Al₂SrTe₄ (No. 97), neutral aluminum vacancy (V_Al), simulation box of 28 atoms by r2SCAN → total spin moment per cell 0.998 μ_B, largest on-site spin moment 0.213 μ_B